## Ba2Zn2SiSn (P-6m2), (11-20) surface, 9.0 Å film
r²SCAN+SOC results
remark: doubtful: it includes the strain energy of another functional's geometry
surface energy: 0.71 J/m2

## hexagonal SrHOBr(11-20) (P6_3mc), 6.2 Å film
r2SCAN results
surface energy: 0.45 J/m2